First-principles data

[rev-vdW-DF2] the reaction RuCp2* → Ru(Cp)* + (Cp)* on Ru(10-11) (remark: the saddle is mainly another motion than the bond's breaking): length of the breaking Ru-C bond in the transition state = 2.27 Å, abs(ν_imag) at the TS, rigid slab = 35 cm⁻¹, net QTAIM charge on the adsorbate in the transition state = -0.12 e, ZPVE correction to the forward barrier height = -0.07 eV